Computed values

r2SCAN+rVV10 gives AsH3 on an a-Al2O3 slab with a surface density of 7.2 F per nm² (0.90 intact molecules per nm²) (remark: one small patch, and a learned potential made the glass; the surface is metastable, as it has a lower form) a net Bader charge on the adsorbate of 0.07 e and a vacuum level shift on adsorption of -0.83 eV.
r2SCAN+rVV10 gives adsorbed O3 on 4H-SiC(000-1):H with every surface C site bearing one H (1.02 intact molecules per nm²) (remark: the gap nearly closes, so it's sensitive to the cell and method) a net Bader charge on the adsorbate of -0.39 e, a vacuum level shift on adsorption of 1.33 eV and a magnitude of the adsorbate's Hirshfeld spin moment of 0.39 μB.
rev-vdW-DF2 gives adsorbed AlH(CH3) on NiAl(110) (mixed Al/Ni termination, CH2CHCH2 precoverage 3.2 nm⁻²) (in-plane cell area 0.94 nm²) a net Bader charge on the adsorbate of 0.53 e, a work function change on adsorption of 0.02 eV and a highest harmonic wavenumber of the adsorbate of 3005 cm-1.
r2SCAN+rVV10 predicts that AsH3 adsorbed on hydroxylated bixbyite In2O3(111), with 3.4 bridging OH per nm² (coverage 0.56 per nm², intact) has a net Bader charge on the adsorbate of 0.10 e and a vacuum level shift on adsorption of -0.13 eV.
rev-vdW-DF2 gives adsorbed SiH4 on NiSi(111) (mixed Ni/Si termination, CO precoverage 8.6 nm⁻²) (in-plane cell area 1.16 nm²) (remark: the surface itself rearranges) a net Bader charge on the adsorbate of 0.02 e, a work function change on adsorption of -0.07 eV and a highest harmonic wavenumber of the adsorbate of 2205 cm-1.
r2SCAN+rVV10 gives NH2/β-Si3N4(0001) with 6.0 Cl nm⁻² and 6.0 NH nm⁻² (0.67 intact molecules per nm²) (remark: at best metastable, as a reacted form is lower in r2SCAN+rVV10) a net Bader charge on the adsorbate of -0.03 e, a vacuum level shift on adsorption of -0.25 eV and a magnitude of the adsorbate's Hirshfeld spin moment of 0.91 μB.
rev-vdW-DF2 gives HCO adsorbed on the (111) face of rhodium already covered with 1.3 cyclopentadienyl ligands per square nanometer (in-plane cell area 1.57 nm²) a net Bader charge on the adsorbate of -0.45 e, a work function change on adsorption of 0.02 eV and a highest harmonic wavenumber of the adsorbate of 2853 cm-1.
rev-vdW-DF2 gives CH2OH on Mo(321) precovered with 1.2 ethylbenzene molecules per nm² (1.67 nm² cell, PhEt: ethylbenzene) a net Bader charge on the adsorbate of -0.49 e, a work function change on adsorption of -0.06 eV and a highest harmonic wavenumber of the adsorbate of 3150 cm-1.
rev-vdW-DF2 gives NiCp adsorbed on Si-terminated NiSi2(111) precovered with 15.6 Si per nm² (in-plane cell area 1.15 nm²) a net Bader charge on the adsorbate of -0.84 e, a work function change on adsorption of -0.50 eV and a highest harmonic wavenumber of the adsorbate of 3130 cm-1.
rev-vdW-DF2 gives COOH adsorbed on Ir(111) precovered with 1.9 (EtCp) per nm² (1.61 nm² cell) a net Bader charge on the adsorbate of -0.34 e, a work function change on adsorption of 0.17 eV and a highest harmonic wavenumber of the adsorbate of 3518 cm-1.
rev-vdW-DF2 gives Pt(CH2CHCH2)2 adsorbate on the Si-terminated (011) surface of PtSi (axis setting b < a < c) precovered with 5.7 I atoms per nm² (in-plane cell area 1.58 nm²) (remark: the surface itself rearranges; the layer rearranges into a higher form than its reference, and a lower one may exist; an adsorbed state may be short-lived) a net Bader charge on the adsorbate of -1.39 e, a work function change on adsorption of -0.26 eV and a highest harmonic wavenumber of the adsorbate of 3114 cm-1.
r2SCAN+rVV10 gives Zr(NMe2)4 adsorbed on bare α-quartz SiO2(0001), closed by siloxane bridges (0.70 intact molecules per nm²) a net Bader charge on the adsorbate of 0.03 e and a vacuum level shift on adsorption of 0.00 eV.
r2SCAN+rVV10 predicts that NH2 on clean Nb(110) (0.81 intact molecules per nm²) has a net Bader charge on the adsorbate of -0.66 e, a work function change on adsorption of -0.34 eV and a magnitude of the adsorbate's Hirshfeld spin moment of 0.00 μB.
rev-vdW-DF2 predicts that HCO adsorbed on Ru(0001) precovered with 1.3 (Cp) per nm² (1.59 nm² cell) (remark: an adsorbed state may be short-lived) has a net Bader charge on the adsorbate of -0.48 e, a work function change on adsorption of -0.03 eV and a highest harmonic wavenumber of the adsorbate of 2799 cm-1.
rev-vdW-DF2 gives NiCp(NO) adsorbed on Ni-terminated δ-Ni2Si(100) (axes b < a < c) precovered with 2.9 N(CH3)2 per nm² (in-plane cell area 1.05 nm²) (remark: the layer rearranges into a higher form than its reference, and a lower one may exist; an adsorbate's ring lies on the surface, and has nearly left its metal) a net Bader charge on the adsorbate of -0.69 e, a work function change on adsorption of 0.24 eV and a highest harmonic wavenumber of the adsorbate of 3121 cm-1.
r2SCAN+rVV10 gives adsorbed F2 on the hydroxylated (001) surface of monoclinic HfO2, with 7.6 bridging OH groups per nm² (0.95 intact molecules per nm²) (remark: at best metastable, as a reacted form is lower in r2SCAN+rVV10) a net Bader charge on the adsorbate of -0.13 e and a vacuum level shift on adsorption of 0.33 eV.
r2SCAN+rVV10 gives N2 on the fluorinated rutile SnO2(110) surface carrying 4.7 terminal and 4.7 bridging F atoms per nm² (0.78 intact molecules per nm²) a net Bader charge on the adsorbate of 0.01 e and a vacuum level shift on adsorption of -0.05 eV.
r2SCAN+rVV10 gives aniline adsorbed on GaAs(100)-(2×2), ending in As dimers with one H each (0.78 intact molecules per nm²) a net Bader charge on the adsorbate of -0.01 e and a vacuum level shift on adsorption of -0.12 eV.
rev-vdW-DF2 predicts that Al(C2H5)3* on Al-terminated θ-CuAl2(001) with 1.1 hfac/nm² (1.83 nm² cell, hfac: hexafluoroacetylacetonate) (remark: the surface itself rearranges) has a net Bader charge on the adsorbate of -0.22 e, a work function change on adsorption of 0.02 eV and a highest harmonic wavenumber of the adsorbate of 3017 cm-1.
r2SCAN+rVV10 predicts that adsorbed CF2 on the hydroxylated (001) surface of monoclinic ZrO2, with 7.5 bridging OH groups per nm² (0.93 intact molecules per nm²) (remark: at best metastable, as a reacted form is lower in r2SCAN+rVV10) has a net Bader charge on the adsorbate of -0.06 e and a vacuum level shift on adsorption of 0.40 eV.
r2SCAN+rVV10 predicts that acetic acid adsorbed on Ge(100)-(2×1), with one SH and one H on each dimer, and every SH on the same side of the row (coverage 0.78 per nm², intact) has a net Bader charge on the adsorbate of -0.05 e and a vacuum level shift on adsorption of -0.34 eV.
r2SCAN+rVV10 gives HfCp(NMe2)3 adsorbed on bare Ta(110) (coverage 0.81 per nm², intact) (remark: partly dissociated, with a bond stretched by over 18%) a net Bader charge on the adsorbate of -1.92 e.
r2SCAN+rVV10 gives the PH3/RuO2(110) adsorption system with a bare substrate (0.85 intact molecules per nm²) (remark: the slab's magnetism is unchecked; the slab's magnetism is probably much exaggerated; at best metastable, as a reacted form is lower in r2SCAN+rVV10) a net Bader charge on the adsorbate of 0.29 e, a work function change on adsorption of -0.66 eV and a magnitude of the adsorbate's Hirshfeld spin moment of 0.00 μB.
rev-vdW-DF2 predicts that Si-terminated HfSi(210) (lattice constants b < c < a) with adsorbed CN has a net Bader charge on the adsorbate of -1.53 e, a work function change on adsorption (one adsorbate per 1.07 nm²) of 0.17 eV and a highest harmonic wavenumber of the adsorbate of 1407 cm-1.
rev-vdW-DF2 gives atomic I adsorbed on Si-terminated MnP-type RhSi(011) (axes b < a < c) precovered with 4.4 CH2CHCH2 per nm² (in-plane cell area 1.58 nm²) a net Bader charge on the adsorbate of -0.16 e, a work function change on adsorption of -0.09 eV and a highest harmonic wavenumber of the adsorbate of 129 cm-1.
rev-vdW-DF2 gives OC(O)CHCO adsorbed on Pt(111) a net Bader charge on the adsorbate of -0.45 e, a work function change on adsorption (one adsorbate per 1.29 nm²) of 0.65 eV and a highest harmonic wavenumber of the adsorbate of 2990 cm-1.
r2SCAN+rVV10 gives Me2Si(NMe2)2/bare Al(111) (0.91 intact molecules per nm²) (remark: some Bader basins are ill defined) a net Bader charge on the adsorbate of -0.14 e.
rev-vdW-DF2 gives CH2NC adsorbed on Al/Cu-terminated η2-CuAl(001) (axes b < c < a) a net Bader charge on the adsorbate of -2.00 e, a work function change on adsorption (one adsorbate per 1.23 nm²) of 0.05 eV and a highest harmonic wavenumber of the adsorbate of 3011 cm-1.
rev-vdW-DF2 gives CH3CNHCH3(ads) on CoSi2(110) with Co/Si termination a net Bader charge on the adsorbate of -0.58 e, a work function change on adsorption (one adsorbate per 1.21 nm²) of -0.96 eV and a highest harmonic wavenumber of the adsorbate of 3191 cm-1.
rev-vdW-DF2 predicts that HfH(NH)F(ads) on HfN(100) with Hf/N termination has a net Bader charge on the adsorbate of -0.60 e, a work function change on adsorption (one adsorbate per 1.03 nm²) of 1.00 eV and a highest harmonic wavenumber of the adsorbate of 3437 cm-1.
r2SCAN+rVV10 predicts that AsH3 on the fluorinated rutile TiO2(110) surface carrying 5.2 terminal and 5.2 bridging F atoms per nm² (0.87 intact molecules per nm²) (remark: the surface is metastable, as it has a lower form) has a net Bader charge on the adsorbate of 0.04 e and a vacuum level shift on adsorption of -0.12 eV.
r2SCAN+rVV10 predicts that C2H4 on hydroxylated wurtzite-phase ZnO(0001) carrying 5.6 μ-OH groups per nm² (0.92 intact molecules per nm²) (remark: the slab has an unscreened polarization field; a bond of the surface opens) has a net Bader charge on the adsorbate of 0.08 e and a vacuum level shift on adsorption of 0.92 eV.